DFT results

r2SCAN+rVV10 gives TaNbSn$_2$Se$_6$Te$_2$ (P3m1) a ΔH$_f$ of -0.54 eV per atom. DFT-PBEsol predicts that Al$_3$B$_4$N$_5$As$_2$ (Imm2) has a ΔH$_f$ of -0.59 eV per atom. DFT-PBEsol predicts that MgTiRh$_4$Zn$_2$ (P4/mmm) has a ΔH$_f$ of -0.61 eV per atom. DFT-PBEsol predicts that SmAuGe (Cmc21) has a ΔH$_f$ of -0.79 eV per atom. optPBE-vdW predicts that Sn$_2$TiS$_6$ (P$\bar{3}$1m) has a ΔH$_f$ of -0.76 eV per atom. SevenNet-0 (machine-learned potential) gives Ag$_5$Pt$_5$Sn$_2$ (Pmmm) a ΔH$_f$ of -0.12 eV per atom. MACE-MPA-0 (machine-learned potential) predicts that U2Fe3Si (P63/mmc) has a ΔH$_f$ of -0.37 eV per atom. DFT-r2SCAN gives LuMn$_2$Sn$_2$ (I4/mmm) (remark: not the ground state) a ΔH$_f$ of -0.24 eV per atom. DFT-PBEsol predicts that Ru$_2$NiGa$_2$ (I4mm) has a ΔH$_f$ of -0.17 eV per atom. AM05 predicts that CuAg$_6$Bi$_2$ (P$\bar{6}$2m) (remark: doubtful: it includes the strain energy of another functional's geometry) has a ΔH$_f$ of 0.17 eV per atom. DFT (LDA) predicts that Ir$_4$N (Pm$\bar{3}$m) has a ΔH$_f$ of 0.69 eV per atom. DFT-PBEsol gives Ga$_3$AlPAs$_3$ (P3m1) a ΔH$_f$ of -0.35 eV per atom.